Relaxed structures from a DFT study of interstitial H near the interface of SiO2 on 4H-SiC(1-100)

They can include metastable forms and reference structures, such as a clean host or a free molecule. Learned potentials proposed many of the starting structures, and made any amorphous part.

A periodic cell (C80H5O69Si112, charge -1), relaxed in r2SCAN:
266
Lattice="12.3112 0 0 0 10.0772 0 -0.1149 0.7693 25.09" pbc="T T T"
Si 7.573 5.157 0.12
Si 4.482 5.288 0.199
C 1.425 7.186 0.212
C 4.528 7.193 0.213
H 2.989 10.027 0.182
Si 10.684 5.156 0.301
Si 1.429 5.297 0.292
C 10.619 7.048 0.281
C 7.597 6.956 0.568
C 6.025 4.565 1.042
Si 6.042 2.689 1.137
Si 12.238 2.666 1.149
Si 2.975 2.793 1.121
C 9.107 4.544 1.11
Si 2.981 7.767 1.135
Si 12.192 7.766 1.11
Si 9.134 2.703 1.215
C 12.24 4.556 1.155
C 2.975 4.683 1.191
Si 6.036 7.777 1.151
Si 9.148 7.773 1.175
C 2.983 9.637 1.21
C 12.175 9.647 1.182
C 6.104 9.655 1.194
C 9.144 9.66 1.188
H 7.602 6.479 1.559
Si 1.437 0.203 2.037
Si 4.53 0.21 2.038
C 1.47 2.099 2.028
C 4.494 2.106 2.014
Si 7.613 0.195 2.098
Si 10.673 0.193 2.096
C 7.585 2.091 2.072
C 10.692 2.089 2.073
Si 6.044 5.223 2.882
Si 9.14 5.224 2.903
Si 12.225 5.214 2.929
C 2.981 7.148 2.933
C 6.035 7.134 2.948
C 12.212 7.115 2.904
Si 2.984 5.26 2.95
C 9.165 7.134 2.965
Si 1.457 2.718 3.814
Si 4.514 2.716 3.803
Si 7.602 2.717 3.827
Si 10.691 2.713 3.832
C 1.45 4.607 3.842
C 4.524 4.604 3.815
C 7.596 4.607 3.799
C 10.68 4.6 3.816
Si 7.605 7.748 3.833
Si 10.695 7.744 3.837
Si 1.44 7.756 3.811
Si 4.517 7.762 3.832
C 1.44 9.645 3.824
C 4.531 9.652 3.827
C 7.617 9.636 3.862
C 10.688 9.634 3.86
Si 2.987 0.195 4.708
Si 6.07 0.196 4.716
Si 9.156 0.192 4.74
Si 12.228 0.195 4.728
C 2.985 2.09 4.708
C 6.061 2.091 4.697
C 9.151 2.09 4.723
C 12.23 2.092 4.717
Si 1.454 5.235 5.615
Si 4.536 5.235 5.591
Si 7.614 5.235 5.585
Si 10.693 5.234 5.595
C 1.455 7.13 5.608
C 4.533 7.131 5.611
C 7.622 7.127 5.61
C 10.706 7.125 5.617
Si 2.992 2.713 6.478
Si 6.077 2.712 6.463
Si 9.165 2.714 6.495
Si 12.23 2.715 6.49
C 3.001 4.603 6.503
C 6.075 4.6 6.47
C 9.161 4.603 6.486
C 12.222 4.604 6.505
Si 3 7.749 6.499
Si 6.084 7.752 6.487
Si 9.167 7.75 6.499
Si 12.234 7.75 6.511
C 2.995 9.639 6.492
C 6.085 9.64 6.493
C 9.171 9.64 6.514
C 12.236 9.639 6.508
C 4.541 2.085 7.336
C 1.449 2.087 7.372
C 7.62 2.087 7.36
C 10.707 2.095 7.407
Si 1.46 10.27 7.388
Si 4.542 10.266 7.364
Si 7.629 10.27 7.38
Si 10.71 10.273 7.408
Si 6.085 5.23 8.239
Si 3.013 5.229 8.29
Si 9.174 5.234 8.267
Si 12.226 5.232 8.288
C 3.018 7.124 8.287
C 6.107 7.123 8.259
C 9.178 7.128 8.279
C 12.239 7.125 8.3
Si 1.45 2.704 9.142
Si 4.555 2.71 9.09
Si 7.628 2.712 9.127
C 7.621 4.6 9.102
C 4.56 9.622 9.134
Si 10.718 2.718 9.197
C 1.453 4.594 9.162
C 4.572 4.599 9.175
C 10.695 4.61 9.218
Si 1.477 7.749 9.171
Si 4.585 7.737 9.157
Si 7.642 7.753 9.162
Si 10.7 7.754 9.196
C 1.467 9.636 9.171
C 7.648 9.639 9.156
C 10.728 9.644 9.193
C 3.015 2.054 9.929
C 6.076 2.075 9.965
C 9.163 2.082 10.029
Si 3.027 10.233 10.024
Si 6.097 10.267 10.005
C -0.047 2.104 10.13
Si 9.188 10.277 10.061
Si 12.262 10.277 10.108
Si 7.624 5.239 10.85
Si 1.458 5.24 10.931
C 1.493 7.131 10.949
C 4.639 7.117 10.946
C 7.658 7.137 10.947
Si 4.622 5.223 10.991
Si 10.698 5.261 11.026
C 10.692 7.155 11.005
Si 3.009 2.701 11.63
Si 6.045 2.68 11.718
Si 9.187 2.686 11.801
C 3.009 4.593 11.758
C 9.102 4.562 11.773
Si 3.087 7.703 11.793
Si -0.051 7.77 11.827
Si 6.155 7.804 11.849
C 3.055 9.573 11.807
C 6.119 9.677 11.773
C 6.187 4.553 11.865
C 12.244 4.653 11.942
Si 9.157 7.82 11.884
C -0.028 9.632 11.912
C 9.205 9.697 11.854
Si -0.036 2.756 11.955
C 4.496 2.093 12.591
C 7.582 2.116 12.636
C 1.597 2.045 12.688
C 10.708 2.09 12.734
Si 1.567 10.212 12.741
Si 4.575 10.28 12.664
Si 7.63 10.327 12.687
Si 10.752 10.293 12.818
O 8.688 4.942 13.145
O 3.254 6.94 13.254
O 12.22 7.111 13.328
Si 7.147 4.45 13.528
Si 2.977 5.343 13.467
O 6.376 7.499 13.476
O 8.967 7.56 13.513
Si 0.066 5.514 13.627
H 10.631 2.483 13.758
O 7.29 2.836 13.888
O 2.126 2.53 13.981
Si 3.775 2.783 14.135
H 4.619 9.826 14.068
O 1.549 5.249 14.204
O 7.6 9.717 14.201
O 4.01 4.413 14.317
O 1.8 9.685 14.263
Si 7.655 8.086 14.356
O 10.865 9.835 14.388
O 11.372 5.101 14.812
O 6.679 5.136 14.87
O 4.28 2.083 15.471
Si 1.849 8.986 15.735
O 2.858 7.71 15.889
O 7.692 7.799 15.942
Si 11.249 9.382 15.909
O 0.312 8.52 15.98
O 11.092 3.064 16.392
Si 11.383 4.659 16.371
Si 6.19 5.176 16.409
O 5.183 6.439 16.46
O 10.043 8.561 16.556
O 11.519 0.581 16.849
O 2.36 10.095 16.811
Si 4.27 2.851 16.902
Si 4.127 7.556 16.926
O 5.552 3.8 16.962
O 3.015 3.867 17.001
O 0.511 4.903 17.11
O 10.201 5.411 17.142
O 4.731 9.085 17.063
Si 8.595 8.315 17.236
O 7.526 5.232 17.263
Si 11.765 2.029 17.442
O 1.021 2.39 17.625
Si 1.611 3.895 17.778
Si 3.694 10.165 17.764
O 4.238 1.611 17.934
O 7.963 9.643 17.933
Si 8.873 5.513 18.063
O 3.603 7.144 18.396
O 8.753 7.124 18.355
O 11.143 2.263 18.904
O 8.971 4.378 19.22
O 3.388 9.622 19.248
O 1.945 4.268 19.309
O 9.88 9.827 19.509
Si 8.267 10.183 19.477
O 8.09 1.764 19.701
Si 3.77 8.094 19.732
O -0.008 8.373 19.981
Si 8.669 3.192 20.329
O 5.248 8.035 20.28
Si 11.412 2.222 20.507
O 7.331 9.352 20.48
Si 11.094 9.374 20.488
O 2.538 7.622 20.678
Si 1.334 4.408 20.799
O 11.782 0.707 20.946
O 0.624 5.864 20.882
O 0.27 3.213 20.999
Si 0.958 7.457 20.951
O 10.024 2.761 21.12
O 6.947 6.467 21.182
Si 6.591 8.098 21.396
O 7.811 3.993 21.467
O 10.371 8.549 21.621
O 2.514 4.186 21.919
Si 7.851 5.503 22.11
O 9.349 6.181 22.227
O 0.665 7.947 22.471
Si 9.413 7.783 22.635
O 7.909 8.296 22.596
O 5.495 8.201 22.664
O 2.927 9.008 23.169
Si 2.737 4.527 23.481
Si 1.387 8.807 23.615
Si 4.471 8.887 23.64
O 7.354 5.401 23.679
O 0.718 10.31 23.684
O 4.941 10.468 23.745
O 4.069 5.442 23.777
O 7.602 0.839 23.895
O 10.445 0.866 23.872
O 1.427 5.417 23.886
H 10.662 5.478 23.996
O 10.277 8.166 23.988
Si 11.929 1.047 24.551
Si 6.127 1.088 24.573
Si 9.026 1.19 24.601
O 2.826 3.276 24.563
O 5.919 2.701 24.76
O 12.162 2.667 24.761
O 9.027 2.812 24.813

A periodic cell (C80H5O69Si112, charge +1), relaxed in r2SCAN:
266
Lattice="12.3112 0 0 0 10.0772 0 -0.1149 0.7693 25.09" pbc="T T T"
Si 7.634 5.139 0.194
Si 4.537 5.272 0.175
C 7.758 7.058 0.242
C 1.515 7.187 0.225
C 4.626 7.194 0.159
H 3.049 10.039 0.175
Si 10.766 5.143 0.348
Si 1.496 5.294 0.31
C 10.749 7.037 0.377
Si 6.109 2.691 1.147
Si 3.04 2.784 1.121
C 9.166 4.54 1.119
C 6.086 4.577 1.052
Si 3.065 7.769 1.139
Si 6.153 7.784 1.094
Si 0 2.653 1.154
Si 9.199 2.693 1.226
C 0.002 4.541 1.168
C 3.048 4.679 1.183
Si 9.239 7.772 1.213
Si 12.303 7.768 1.172
C 3.058 9.635 1.197
C 12.252 9.643 1.183
C 6.18 9.66 1.164
C 9.208 9.656 1.175
Si 1.513 0.199 2.045
Si 4.6 0.21 2.033
C 1.541 2.091 2.027
C 4.564 2.105 2.004
Si 7.68 0.195 2.099
Si 10.744 0.191 2.096
C 7.648 2.089 2.069
C 10.757 2.084 2.065
Si 6.119 5.216 2.886
Si 9.19 5.211 2.92
Si 12.293 5.204 2.948
C 3.063 7.141 2.917
C 6.155 7.118 2.865
C 9.207 7.11 2.944
C 12.294 7.106 2.929
Si 3.055 5.253 2.951
Si 1.523 2.71 3.819
Si 4.58 2.712 3.805
Si 7.663 2.707 3.836
Si 10.752 2.706 3.836
C 1.52 4.6 3.839
C 4.594 4.603 3.806
C 7.654 4.596 3.801
C 10.737 4.594 3.811
Si 7.671 7.741 3.825
Si 10.759 7.737 3.836
Si 1.52 7.751 3.826
Si 4.605 7.758 3.796
C 1.509 9.639 3.819
C 4.604 9.645 3.807
C 7.679 9.627 3.848
C 10.747 9.624 3.849
Si -0.021 0.188 4.726
Si 3.055 0.188 4.706
Si 6.133 0.191 4.716
Si 9.215 0.185 4.739
C -0.02 2.085 4.708
C 3.053 2.084 4.7
C 6.122 2.084 4.692
C 9.211 2.083 4.717
Si 1.512 5.229 5.619
Si 4.595 5.229 5.59
Si 7.666 5.228 5.593
Si 10.744 5.227 5.6
C 1.517 7.124 5.604
C 4.604 7.126 5.575
C 7.674 7.12 5.592
C 10.752 7.118 5.604
Si -0.029 2.71 6.489
Si 3.048 2.708 6.478
Si 6.13 2.707 6.467
Si 9.216 2.708 6.498
C 3.058 4.599 6.495
C 6.127 4.594 6.466
C 9.211 4.597 6.482
C 12.275 4.599 6.497
Si -0.025 7.746 6.505
Si 3.062 7.745 6.488
Si 6.139 7.748 6.481
Si 9.215 7.747 6.495
C -0.025 9.633 6.498
C 3.052 9.634 6.481
C 6.138 9.635 6.483
C 9.22 9.634 6.504
C 4.594 2.08 7.331
C 1.502 2.083 7.361
C 7.67 2.083 7.356
C 10.756 2.091 7.399
Si 1.512 10.265 7.382
Si 4.594 10.262 7.362
Si 7.678 10.266 7.378
Si 10.757 10.269 7.402
Si 6.127 5.226 8.241
C 6.148 7.119 8.247
Si 3.058 5.225 8.288
Si 9.214 5.231 8.269
Si 12.267 5.229 8.287
C -0.033 7.122 8.288
C 3.066 7.12 8.271
C 9.217 7.124 8.268
Si 1.492 2.701 9.136
Si 4.598 2.707 9.089
Si 7.669 2.71 9.13
C 7.661 4.597 9.101
Si 4.625 7.734 9.149
C 4.601 9.618 9.126
C 7.685 9.636 9.148
Si 10.757 2.716 9.194
C 1.494 4.591 9.154
C 4.612 4.596 9.171
C 10.733 4.607 9.213
Si 1.518 7.746 9.159
Si 7.681 7.751 9.156
Si 10.736 7.751 9.189
C 1.506 9.632 9.159
C 10.762 9.64 9.179
C 3.057 2.05 9.921
C 6.114 2.072 9.965
C 9.201 2.082 10.027
Si 3.065 10.229 10.016
Si 6.133 10.266 10.002
C -0.01 2.101 10.115
Si -0.018 10.274 10.092
Si 9.222 10.276 10.054
Si 1.488 5.238 10.925
Si 7.652 5.237 10.851
C 1.523 7.128 10.937
C 4.667 7.114 10.934
C 7.686 7.135 10.939
Si 4.651 5.221 10.989
Si 10.723 5.26 11.025
C 10.717 7.153 10.996
Si 3.04 2.7 11.622
Si 6.071 2.677 11.721
Si 9.214 2.688 11.802
C 3.038 4.59 11.754
C 9.126 4.564 11.78
Si 3.114 7.699 11.784
Si -0.025 7.767 11.816
Si 6.177 7.802 11.833
C 3.079 9.57 11.8
C 6.142 9.676 11.768
C 9.225 9.695 11.844
Si -0.011 2.756 11.937
C 6.211 4.551 11.862
C -0.041 4.652 11.934
Si 9.181 7.818 11.878
C -0.015 9.629 11.889
C 4.52 2.091 12.601
C 7.608 2.117 12.639
C 1.615 2.048 12.659
C 10.738 2.089 12.724
Si 1.573 10.22 12.697
Si 4.596 10.277 12.661
Si 7.653 10.328 12.682
Si 10.765 10.294 12.798
O 8.702 4.945 13.153
O 3.282 6.93 13.243
O 12.244 7.11 13.319
Si 7.159 4.449 13.526
Si 2.992 5.337 13.462
O 6.384 7.489 13.461
O 8.979 7.559 13.511
Si 0.083 5.511 13.619
H 10.668 2.48 13.749
O 7.311 2.836 13.893
O 2.126 2.521 13.96
Si 3.769 2.775 14.135
H 4.631 9.818 14.066
O 1.563 5.248 14.205
O 1.731 9.702 14.226
O 7.613 9.714 14.196
O 4.007 4.404 14.337
Si 7.657 8.083 14.332
O 10.825 9.829 14.372
O 11.376 5.097 14.802
O 6.652 5.127 14.868
O 4.199 2.079 15.504
Si 1.761 8.997 15.675
O 2.79 7.736 15.787
O 7.65 7.795 15.927
Si 11.187 9.412 15.898
O 0.236 8.523 15.978
Si 11.332 4.692 16.365
Si 6.112 5.164 16.385
O 11.013 3.105 16.458
O 5.089 6.422 16.466
O 9.954 8.673 16.609
O 11.506 0.617 16.816
O 2.281 10.108 16.753
Si 4.196 2.849 16.927
Si 4.005 7.535 16.854
O 5.486 3.793 16.97
O 2.954 3.871 17.105
O 0.447 4.94 17.133
O 10.128 5.467 17.098
O 4.631 9.04 17.117
Si 8.5 8.344 17.226
O 7.422 5.266 17.281
Si 11.693 2.043 17.469
O 0.931 2.432 17.722
Si 3.585 10.167 17.723
Si 1.526 3.937 17.835
O 7.754 9.636 17.935
O 4.171 1.586 17.952
Si 8.8 5.543 18.014
O 3.322 7.103 18.27
O 8.665 7.152 18.354
O 11.022 2.159 18.934
O 8.896 4.382 19.169
O 3.173 9.614 19.198
O 1.786 4.352 19.377
Si 8.005 10.218 19.453
Si 3.296 8.044 19.583
O 9.577 9.807 19.589
O 7.873 1.79 19.754
Si 8.553 3.241 20.296
O 4.718 7.832 20.334
O 11.645 8.141 20.358
O 7.005 9.318 20.445
Si 11.271 2.171 20.531
O 2.024 7.626 20.452
Si 10.658 9.391 20.704
Si 1.194 4.342 20.875
O 0.188 3.083 21.033
O 11.525 10.719 21.037
O 9.883 2.779 21.105
O 0.365 5.733 21.089
Si 0.574 7.339 21.077
Si 6.114 8.086 21.057
O 6.926 6.687 21.236
O 7.749 4.157 21.425
O 2.437 4.151 21.936
O 9.634 8.989 21.905
Si 7.775 5.614 22.135
O 9.226 6.403 22.312
O 0.595 7.915 22.581
O 5.702 8.392 22.641
Si 9.418 7.859 22.98
O 2.982 8.911 23.068
H 7.047 8.347 23.347
Si 2.751 4.512 23.481
Si 1.437 8.789 23.63
Si 4.493 8.938 23.64
O 4.103 5.43 23.746
O 7.308 5.503 23.697
O 0.811 10.309 23.681
O 4.964 10.507 23.745
O 7.655 0.868 23.866
O 10.514 0.87 23.884
O 1.468 5.43 23.898
O 7.934 8.236 23.85
H 10.706 5.523 24.017
O 10.558 8.157 24.054
Si 12.011 1.043 24.556
Si 6.179 1.129 24.567
Si 9.09 1.208 24.599
O 2.875 3.268 24.56
O 5.983 2.736 24.746
O -0.077 2.662 24.758
O 9.078 2.828 24.806

A periodic cell (C80H5O69Si112, charge +1), relaxed in HSE06:
266
Lattice="12.3112 0 0 0 10.0772 0 -0.1149 0.7693 25.09" pbc="T T T"
Si 7.63 5.157 0.187
Si 4.529 5.272 0.183
C 7.77 7.085 0.228
C 1.501 7.182 0.246
C 4.616 7.189 0.162
H 3.043 10.03 0.189
Si 1.489 5.291 0.327
Si 10.762 5.139 0.374
C 10.753 7.032 0.392
Si 3.034 2.784 1.127
C 9.154 4.542 1.129
C 6.086 4.58 1.054
Si 3.061 7.761 1.145
Si 6.145 7.77 1.091
Si -0.005 2.647 1.172
Si 6.113 2.689 1.155
Si 9.182 2.693 1.243
C -0.001 4.534 1.187
C 3.043 4.676 1.194
Si 9.242 7.758 1.235
Si 12.3 7.76 1.2
C 3.052 9.628 1.21
C 6.174 9.648 1.19
C 9.205 9.648 1.212
C 12.245 9.637 1.209
Si 4.591 0.203 2.048
C 1.538 2.085 2.037
C 4.563 2.101 2.002
Si 1.51 0.193 2.06
Si 7.672 0.19 2.123
Si 10.742 0.187 2.122
C 7.64 2.084 2.086
C 10.746 2.081 2.072
Si 6.116 5.211 2.889
Si 9.184 5.206 2.931
C 3.06 7.136 2.926
C 6.155 7.112 2.865
Si 3.051 5.249 2.96
Si 12.291 5.199 2.962
C 9.209 7.102 2.961
C 12.292 7.099 2.95
Si 1.52 2.705 3.824
Si 4.577 2.708 3.806
Si 7.657 2.704 3.848
Si 10.746 2.702 3.843
C 1.518 4.595 3.847
C 4.592 4.598 3.809
C 7.649 4.591 3.807
C 10.732 4.589 3.819
Si 1.519 7.745 3.837
Si 7.667 7.734 3.832
Si 4.604 7.751 3.799
C 1.506 9.633 3.831
C 4.6 9.639 3.816
Si 10.757 7.73 3.852
C 7.674 9.62 3.862
C 10.743 9.619 3.865
Si 3.051 0.183 4.712
Si 6.127 0.186 4.724
Si 9.211 0.181 4.749
Si 12.288 0.183 4.735
C 3.05 2.078 4.699
C 6.116 2.078 4.695
C 9.206 2.077 4.721
C 12.286 2.08 4.709
Si 1.509 5.224 5.625
Si 4.591 5.224 5.591
Si 7.662 5.223 5.597
Si 10.739 5.223 5.604
C 1.515 7.118 5.612
C 4.601 7.121 5.576
C 7.67 7.115 5.596
C 10.749 7.113 5.613
Si 3.045 2.703 6.475
Si 6.126 2.702 6.466
Si 9.213 2.704 6.499
Si 12.278 2.705 6.487
C 3.055 4.594 6.495
C 6.122 4.589 6.465
C 9.207 4.593 6.482
C 12.27 4.594 6.497
Si -0.028 7.74 6.51
Si 3.061 7.74 6.49
Si 6.135 7.743 6.482
Si 9.21 7.741 6.499
C -0.028 9.628 6.501
C 3.049 9.629 6.482
C 6.133 9.63 6.485
C 9.216 9.629 6.509
C 4.59 2.075 7.325
C 1.498 2.077 7.354
C 7.666 2.078 7.351
C 10.753 2.086 7.395
Si 1.509 10.261 7.381
Si 4.59 10.258 7.36
Si 7.674 10.262 7.377
Si 10.754 10.265 7.402
Si 6.123 5.223 8.237
C 6.145 7.114 8.244
Si 3.054 5.221 8.285
Si 9.21 5.226 8.266
Si 12.261 5.224 8.284
C -0.037 7.116 8.287
C 3.063 7.115 8.269
C 9.212 7.119 8.268
Si 1.487 2.696 9.126
Si 4.593 2.703 9.079
Si 7.665 2.706 9.122
C 1.489 4.586 9.145
C 7.657 4.593 9.092
Si 4.622 7.73 9.144
C 4.597 9.613 9.12
C 7.682 9.632 9.143
Si 10.754 2.712 9.187
C 4.609 4.592 9.164
C 10.728 4.603 9.208
Si 1.514 7.741 9.155
Si 7.676 7.747 9.152
Si 10.732 7.747 9.186
C 1.502 9.627 9.154
C 10.758 9.636 9.175
C 3.053 2.044 9.905
C 6.11 2.068 9.951
C 9.197 2.079 10.015
Si 3.061 10.225 10.008
Si 6.13 10.263 9.99
Si 9.218 10.273 10.045
C -0.013 2.096 10.103
Si -0.022 10.269 10.086
Si 7.648 5.233 10.839
Si 1.481 5.233 10.914
C 1.518 7.124 10.928
C 4.666 7.111 10.925
C 7.681 7.132 10.931
Si 4.648 5.218 10.977
Si 10.716 5.256 11.017
C 10.71 7.149 10.989
Si 3.035 2.697 11.602
Si 6.068 2.674 11.704
C 3.033 4.585 11.733
Si 9.21 2.685 11.787
C 6.207 4.547 11.844
C 9.118 4.563 11.777
Si 3.11 7.694 11.769
Si -0.031 7.761 11.805
Si 6.175 7.804 11.824
C 3.075 9.566 11.787
C 6.139 9.678 11.753
C 9.222 9.696 11.832
Si -0.012 2.751 11.92
C -0.047 4.647 11.921
Si 9.174 7.82 11.868
C -0.018 9.624 11.88
C 1.615 2.05 12.645
C 4.515 2.091 12.578
C 7.604 2.121 12.626
Si 4.593 10.279 12.642
C 10.736 2.087 12.706
Si 1.571 10.221 12.683
Si 7.649 10.333 12.662
Si 10.762 10.293 12.787
O 8.693 4.942 13.128
O 3.28 6.921 13.22
O 12.235 7.101 13.303
Si 2.985 5.332 13.438
Si 7.153 4.444 13.506
O 6.384 7.503 13.45
O 8.97 7.566 13.497
Si 0.079 5.507 13.608
H 10.667 2.478 13.73
O 2.122 2.525 13.925
O 7.313 2.834 13.863
H 4.633 9.828 14.047
Si 3.761 2.778 14.111
O 1.56 5.246 14.18
O 1.733 9.715 14.213
O 7.608 9.726 14.176
O 3.997 4.402 14.312
Si 7.654 8.1 14.32
O 10.822 9.839 14.363
O 6.629 5.119 14.84
O 11.387 5.097 14.803
O 4.193 2.086 15.478
O 2.791 7.744 15.748
Si 1.764 9.006 15.659
O 7.654 7.825 15.914
Si 11.187 9.423 15.888
O 0.238 8.54 15.96
O 11.027 3.103 16.446
Si 11.345 4.688 16.364
Si 6.107 5.162 16.362
O 5.079 6.413 16.456
O 9.956 8.687 16.604
O 2.292 10.103 16.742
O 11.505 0.624 16.807
Si 3.991 7.53 16.826
Si 4.204 2.841 16.909
O 5.489 3.79 16.951
O 2.96 3.852 17.105
O 0.458 4.93 17.135
O 10.14 5.45 17.104
O 4.631 9.025 17.089
O 7.432 5.266 17.232
Si 8.504 8.353 17.221
Si 11.697 2.045 17.464
O 0.932 2.428 17.724
Si 3.601 10.156 17.703
Si 1.536 3.927 17.835
O 4.197 1.571 17.92
Si 8.796 5.538 17.992
O 7.771 9.634 17.958
O 3.269 7.112 18.223
O 8.667 7.144 18.326
O 11.026 2.164 18.925
O 8.861 4.382 19.153
O 3.201 9.611 19.181
O 1.805 4.341 19.375
Si 3.334 8.037 19.546
Si 8.007 10.214 19.479
O 9.578 9.807 19.627
O 7.874 1.792 19.772
O 4.8 7.788 20.177
Si 8.543 3.254 20.294
O 11.702 8.185 20.35
Si 11.271 2.197 20.52
O 2.088 7.646 20.471
O 7.016 9.328 20.478
Si 10.691 9.409 20.712
Si 1.205 4.358 20.868
O 11.528 0.677 21.041
O 0.178 3.119 21.022
O 9.884 2.806 21.088
O 0.401 5.764 21.059
Si 0.624 7.367 21.066
Si 6.102 8.087 21.059
O 6.938 6.7 21.247
O 7.759 4.177 21.43
O 2.428 4.157 21.948
O 9.704 8.981 21.937
Si 7.766 5.634 22.146
O 9.224 6.406 22.367
O 5.532 8.377 22.548
O 0.614 7.914 22.579
Si 9.474 7.853 23.005
O 2.943 8.963 23.123
Si 2.74 4.513 23.494
Si 4.474 8.925 23.623
O 7.302 5.501 23.705
Si 1.412 8.792 23.654
O 0.773 10.303 23.702
O 4.092 5.423 23.762
H 7.776 9.298 23.763
O 4.974 10.491 23.762
O 7.662 0.745 23.915
O 10.499 0.865 23.924
O 1.46 5.425 23.919
O 7.992 8.307 23.874
H 10.7 5.516 24.045
O 10.624 8.123 24.078
Si 12 1.039 24.588
Si 6.154 1.105 24.605
O 2.867 3.268 24.57
Si 9.099 1.201 24.658
O -0.094 2.655 24.78
O 6.026 2.711 24.757
O 9.021 2.809 24.825
